- TiO$_2$ (101) [I4$_1$/amd] grown on FeAs$_2$ (010): r2SCAN+rVV10 work of separation 0.716 J/m2, shortest interatomic distance across the interface 2.15 Å, potential step due to the interface dipole 0.469 eV
- InGaAs$_2$ (100) [zincblende (110)] on La$_2$SiO$_5$ (10$\bar{1}$): r2SCAN+rVV10 with HSE06 band edges valence-band offset (film minus the substrate) 3.13 eV, conduction-band offset (film minus the substrate) -2.55 eV
- Cmcm ScGe(010) on I-42m Cu2WS4(001): r2SCAN+rVV10 with HSE06 band edges (remark: this method failed a lab check: a barrier's change between two metals on one substrate) barrier height Φ$_{Bn}$ 0.474 eV, barrier height Φ$_{Bp}$ 1.83 eV
- P63/mmc Mg(0001) on P21/c MoO2(100), fit 4: r2SCAN+rVV10 work of separation 1.75 J/m2, shortest interatomic distance across the interface 1.95 Å, contact potential -0.465 eV
- Fm-3m MgO(100) on F-43m TbNiSb(100): r2SCAN+rVV10 with HSE06 band edges (remark: 4f levels left out) valence-band offset (film minus the substrate) -3.84 eV, conduction-band offset (film minus the substrate) 2.41 eV
- TiNBr/MoSi$_2$N$_4$ vdW heterojunction: r2SCAN+rVV10 (remark: unreliable, as it has next to no gap) E$_b$ 15.5 meV/Å², vertical distance between the layers 3.35 Å, interface dipole barrier 0.231 eV
- Ta$_2$B (101) grown on Sr$_2$Ta$_2$O$_7$ (010): r2SCAN+rVV10 shortest interatomic distance across the interface 1.99 Å, potential step due to the interface dipole 0.498 eV
- Y$_3$InO$_6$ [R$\bar{3}$], partner: Ag(001), face: (2 1 4): a learned potential, on a structure that it relaxed and DFT didn't work of adhesion to Ag(001) from a machine-learning potential (structure relaxed with the potential, not with DFT) 0.78 J/m2, ratio of work of adhesion to work of cohesion for the interface with Ag(001) (relaxed and evaluated with a machine-learning interatomic potential, without DFT relaxation) 0.30, interfacial energy γ$_{int}$ against Ag(001) computed and optimized with a machine learning interatomic potential without DFT optimization 2.01 J/m2
- Ge/SiGe (25% Ge), (001) orientation, at the in-plane lattice constant of Si$_{0.75}$Ge$_{0.25}$: HSE06 with spin–orbit coupling conduction-band offset (second layer minus the first layer) -0.347 eV, valence-band offset (first layer minus the second layer) 0.784 eV, computed E$_g$(first layer) 0.583 eV, computed E$_g$(second layer) 1.02 eV
- MgCd$_2$S$_3$ [Cmc2$_1$]: HSE06 with spin-orbit coupling where it matters, at 300 K hole density-of-states effective mass (HSE06) 1.87 m0
- MgAl$_2$Se$_4$/MoSeS vdW heterojunction: r2SCAN+rVV10 E$_b$ 14.3 meV/Å², vertical distance between the layers 3.41 Å, interface dipole barrier -0.124 eV
- Pm-3n Mo3Ge(100) on Fm-3m PbS(100): r2SCAN+rVV10 (remark: this method failed a lab check: work of separation) work of separation 1.96 J/m2
- Rh (111) grown on Sc$_2$O$_3$ (100): r2SCAN+rVV10 (remark: this method failed a lab check: work of separation) work of separation 1.36 J/m2
- δ-NbN (100) on top of AgInTe$_2$ (110): r2SCAN+rVV10 with HSE06 band edges (remark: this method failed a lab check: a barrier's change between two metals on one substrate) barrier height Φ$_{Bn}$ 0.312 eV, barrier height Φ$_{Bp}$ 0.485 eV
- Pm-3m PrHg(111) on R-3m Cs2O(0001): r2SCAN+rVV10 with HSE06 band edges (remark: this method failed a lab check: a barrier's change between two metals on one substrate; 4f levels left out) barrier height Φ$_{Bn}$ 1.71 eV, barrier height Φ$_{Bp}$ 0.559 eV
- P63/mmc InSe(0001) on P42/mmc PtS(101): r2SCAN+rVV10 work of separation 0.304 J/m2, shortest interatomic distance across the interface 3.31 Å, potential step due to the interface dipole -0.211 eV
- R-3 MgTiO3(0001) on F-43m ZnTe(111)A, fit 3: r2SCAN+rVV10 work of separation 0.865 J/m2, shortest interatomic distance across the interface 2.06 Å, potential step due to the interface dipole -2.09 eV
- Ni$_3$P (110) grown on BaZrO$_3$ (100): r2SCAN+rVV10 shortest interatomic distance across the interface 2.03 Å, potential step due to the interface dipole 1.66 eV
- Im-3m Ra(100) on I4/mmm WSi2(001): r2SCAN+rVV10 work of separation 1.54 J/m2, shortest interatomic distance across the interface 3.07 Å, contact potential -2.33 eV
- Pb (001) on top of tetragonal zirconia-type HfO$_2$ (101): r2SCAN+rVV10 (remark: this method failed a lab check: a work of adhesion's change between two substrates) work of separation 0.420 J/m2, adhesion energy W$_{ad}$ (capped at twice the metal's surface energy) 0.416 J/m2, wetting angle θ 96.2 deg
- InN (10$\bar{1}$0) on KH (100), fit 2: r2SCAN+rVV10 with HSE06 band edges valence-band offset (film minus the substrate) 1.87 eV, conduction-band offset (film minus the substrate) -1.95 eV
- CuAlSe$_2$ (110) on YPtSb (110): r2SCAN+rVV10 with HSE06 band edges valence-band offset (film minus the substrate) -1.55 eV, conduction-band offset (film minus the substrate) 0.122 eV
- ZnSc$_2$O$_4$ [Pnma]: a fit to the RPA's screening (on r2SCAN's bands) inverse screening length 1.42 Å⁻¹
- β-Al$_{0.25}$In$_{0.25}$Ga$_{1.5}$O$_3$/β-(Al$_{0.125}$Ga$_{0.875}$)$_2$O$_3$, (010) orientation, at the in-plane lattice constant of β-In$_{0.25}$Ga$_{1.75}$O$_3$: a dielectric-dependent hybrid with spin–orbit coupling (remark: this method failed a lab check: barrier for holes) valence-band offset (first layer minus the second layer) -0.0534 eV